Computed values

thiophene adsorbed on TiN(111), with a full layer of O in the places of the next N, coverage 1.08 per nm², intact | r2SCAN+rVV10 (remark: an idealized termination) | d_min(S_ads···Ti_surf), nonbonded: 3.99 angstrom